Computed values

compound & space group & system & functional & remark & result \\
\hline
BaMo$_{3}$Se$_{3}$ & P6$_{3}$/m, no. 176 & (0001) surface, 11.2 Å slab & r2SCAN & - & mean nearest-neighbour (NN) spacing 2.697 Å; distance between the top and bottom atomic planes of the slab 9.133 Å; shortest interatomic distance 2.439 Å \\
potassium manganese chloride (KMnCl$_{3}$) & P4/mbm, no. 127 & - & PBEsol+DMFT & not the ground state & calculated bandgap energy 4.6 eV \\
Na$_{2}$MnSnSe$_{4}$ & P$\bar{4}$, no. 81 & neutral Na on the Mn site, 32-site supercell & LDA & - & net spin magnetic moment per cell 4 Bohr magnetons; maximum local spin moment 4.588 Bohr magnetons \\
Sr2Sb2O2Te3 & C2/m & - & HSE06 & - & mass density 5.590 g/cc; mean nearest-neighbour (NN) spacing 2.453 Å; length of lattice vector a 14.22 Å; b lattice parameter 4.224 Å; c-axis lattice parameter 9.727 Å; ∠(a, c) of the conventional cell 122.0 ° \\
Nb$_{6}$AgHg$_{3}$ & Amm2, no. 38 & - & HSE06 & - & E$_{f}$ 0.1 eV per atom \\
CaH$_{4}$O$_{2}$BrCl & Cm, no. 8 & - & PBEsol & - & V/N 17 A^3/atom \\
RbKCdO$_{2}$ & I4mm, no. 107 & (110) surface, 5.6 Å slab & SOGGA & - & CBM depth below vacuum 2.0 eV \\
diplatinum silicide (Pt$_{2}$Si) & P31m, no. 157 & Ir at the Pt position (11-fold site), 1 of 18 replaced & rev-vdW-DF2 & - & electronic density of states near the Fermi level (within about 0.4 eV) 0.261 states/eV per atom \\
Cr$_{4}$AgZnTe$_{4}$Se$_{4}$ & Imm2, no. 44 & - & HISS & - & magnetic moment per atom 0.8 μB/atom \\
ordered AlP$_{0.25}$As$_{0.5}$Sb$_{0.25}$ & I$\bar{4}$2m, no. 121 & (100) surface, 14.4 Å slab & HSE06 & - & valence band maximum below the vacuum level 5.3 eV \\
BaPd$_{2}$Au & R$\bar{3}$m, no. 166 & (10$\bar{1}$0) surface, 8.0 Å slab & optB88-vdW & - & electronic density of states near the Fermi level (within about 0.2 eV) 0.466 states/eV per atom \\
RhNi & I4$_{1}$/amd, no. 141 & (100) surface, 3.6 Å slab & HSE06 & - & calculated bandgap energy 0.0 eV \\
Sc$_{2}$Ir & Fd$\bar{3}$m, no. 227 & W at the Sc position (6-fold site), 1 of 16 replaced & LDA & - & electronic density of states near the Fermi level (within about 0.4 eV) 0.828 states/eV per atom \\
Pb5SnSe6 & P-3m1 & neutral Pb vacancy (site 1 of 3), 36-atom cell & HSE12s & doubtful & calculated widest band gap in the vicinity of the Fermi level 0.724 eV \\
PtGe2 & Fm-3m & (111) surface, 10.4 Å film & MACE-MPA-0 (machine-learned potential) & - & γ$_{surf}$ 0.7 J/m^2 \\
Al8P5BiAs2 & Pm & - & PBEsol & - & E$_{f}$ -0.4 eV per atom \\
WAl & - & (001) thin film, film thickness ~12 Å, {100}-oriented with respect to the parent cubic axes, Cu in place of the outermost Al & r2SCAN & - & vacuum work function 4.7 eV \\
SrPtO$_{3}$ & R$\bar{3}$, no. 148 & (11$\bar{2}$0) surface, 5.5 Å slab & HSEsol+SOC & doubtful: it includes the strain energy of another functional's geometry & γ$_{surf}$ 1.2 J/m^2 \\
TiTa$_{5}$Al$_{2}$C$_{4}$ & P3m1, no. 156 & - & GAM & - & electronic density of states near the Fermi level (within about 0.4 eV) 0.284 states/eV per atom \\
ordered Sn$_{0.6}$Si$_{0.3}$Ge$_{0.1}$ & R3m, no. 160 & - & GFN1-xTB (tight binding) & doubtful: it includes the strain energy of another functional's geometry & ΔH$_{mix}$ relative to Sn$_{3}$Ge$_{2}$ (R3m) and Sn$_{3}$Si$_{2}$ (R3m) -24.20 meV/atom \\
TiNbCN & C2/m, no. 12 & - & PBEsol & - & incompressibility 303 GPa \\
Ti3GaO & Cmcm & - & PBEsol & - & E$_{f}$ -1.4 eV per atom \\
MgNb$_{2}$Ir$_{3}$ & P4/mmm, no. 123 & - & HSE03 & - & calculated bandgap energy 0.0 eV \\
Au$_{5}$Ag$_{6}$Cu & Immm, no. 71 & (001) surface, 12.0 Å slab & vdW-DF2 & - & electronic density of states near the Fermi level (within about 0.2 eV) 0.265 states/eV per atom \\
A15 Nb3Sn & Pm-3n & Ge substituting for Nb, 1 in 24 & r2SCAN+rVV10 & - & electronic density of states near the Fermi level (within about 0.4 eV) 0.866 states/eV per atom \\
ruthenium diselenide (RuSe$_{2}$) & C2/m, no. 12 & 2D slab, 1-layer slab & LDA & - & CBM depth below vacuum 4.6 eV \\
Zr3TaSe8 & - & P substituting for Se (site 4 of 4) in a sheet, 4.17% P & LDA & - & electronic density of states near the Fermi level (within about 0.4 eV) 0.317 states/eV per atom \\
Nb$_{4}$SnAuC$_{2}$ & C2/m, no. 12 & - & PBEsol & - & V/N 15 A^3/atom \\
Ni$_{4}$AlGe & Pmc2$_{1}$, no. 26 & neutral Ge vacancy, 24-site supercell & TM & - & electronic density of states near the Fermi level (within about 0.4 eV) 0.712 states/eV per atom \\
HfIn$_{2}$ & Cmmm, no. 65 & - & AM05 & - & electronic density of states near the Fermi level (within about 0.2 eV) 0.362 states/eV per atom \\
Mg$_{3}$Y$_{3}$IrPt$_{2}$ & P$\bar{6}$2m, no. 189 & (10$\bar{1}$0) surface, 12.6 Å slab & HISS & doubtful: it includes the strain energy of another functional's geometry & γ$_{surf}$ 1.2 J/m^2 \\
Ti4In & - & (010) film, about 8 Å thick ({001} on the underlying tetragonal axes), with Tl for the outermost In & PBEsol+DMFT & - & largest persistent d-electron local moment in the paramagnet 0.603 Bohr magnetons; maximum instantaneous local moment of a d shell 1.799 Bohr magnetons; m*/m$_{band}$ 1.357 \\